1. cubic IrRhHgGa (space group F-43m): optB86b-vdW near-Fermi-level density of states (DOS, window half-width ≈ 0.2 eV) 0.373 states/eV per atom, ⟨v_F⟩ 6.006 10⁵ m/s
2. orthorhombic WP2, (001) in-plane biaxial strain of +1%: HISS near-Fermi-level density of states (DOS, window half-width ≈ 0.2 eV) 0.141 states/eV per atom, strain energy per atom 4.215 meV per atom, average in-plane normal stress (+ tensile, − compressive) 4.615 GPa
3. orthorhombic ScZr4Cd (space group Cmmm), with the lattice vectors of ScZr4In: GGA-PBEsol (remark: doubtful: the average over energy may be far from the value at the Fermi level itself, and can even change the other way) near-Fermi-level density of states (DOS, window half-width ≈ 0.2 eV) 1.290 states/eV per atom
4. tetragonal BaAlIn3 (space group I4mm): HSE near-Fermi-level density of states (DOS, window half-width ≈ 0.2 eV) 0.216 states/eV per atom
5. tetragonal MoRh2Zn (space group I4/mmm): M11-L near-Fermi-level density of states (DOS, window half-width ≈ 0.2 eV) 0.556 states/eV per atom, ⟨v_F⟩ 3.009 10⁵ m/s
6. tetragonal TiNiRu5 (space group P4/mmm): AM05 near-Fermi-level density of states (DOS, window half-width ≈ 0.2 eV) 1.285 states/eV per atom
7. AgInSn (space group R-3m): AM05 near-Fermi-level density of states (DOS, window half-width ≈ 0.2 eV) 0.417 states/eV per atom
8. orthorhombic Ba2ZnSi (space group Amm2): LAK near-Fermi-level density of states (DOS, window half-width ≈ 0.2 eV) 0.425 states/eV per atom, ⟨v_F⟩ 1.736 10⁵ m/s
9. orthorhombic ordered Ta0.75Nb0.25W (space group Pmm2): HSEsol near-Fermi-level density of states (DOS, window half-width ≈ 0.2 eV) 0.709 states/eV per atom
10. cubic TiAuCuZn (space group F-43m): rMS-RPBEl near-Fermi-level density of states (DOS, window half-width ≈ 0.2 eV) 0.455 states/eV per atom, ⟨v_F⟩ 4.154 10⁵ m/s
11. monoclinic Sn2HfTe6 (space group C2/m), with the lattice vectors of Sn2TiTe6: r²SCAN+rVV10 near-Fermi-level density of states (DOS, window half-width ≈ 0.2 eV) 0.449 states/eV per atom
12. CoRuAu2 (space group I-4m2): LDA (VWN) near-Fermi-level density of states (DOS, window half-width ≈ 0.2 eV) 1.165 states/eV per atom, ⟨v_F⟩ 2.371 10⁵ m/s, spin polarization around the Fermi energy -31.86 %, maximum local spin moment 1.875 μB